Computed values

## a-SiO₂ with a surface OH coverage of 4.1 per nm², bis(ethylcyclopentadienyl)ruthenium adsorbed on a full inhibitor layer of 1,2,4-triazole (bound by triazole + OH* → C2H2N3* + H2O; 3.4 per nm²), less one molecule per cell,, in-plane cell area 1.45 nm²
transition-state theory on r²SCAN+rVV10 results
remark: not checked against measurements; one patch of a glass that a learned potential made; the slab has a lower form; with estimated vibrations
activation energy for molecular desorption from the Arrhenius equation at 250 °C: 0.78 eV
log10 of the pre-exponential for desorption of the adsorbed molecule without reaction, in s⁻¹, at 250 °C: 18.2
log10 of the first-order rate constant for molecular desorption in s⁻¹ at 150 °C: 8.9
log10 of the first-order rate constant for molecular desorption in s⁻¹ at 250 °C: 10.7
log10 of the first-order rate constant for molecular desorption in s⁻¹ at 350 °C: 11.9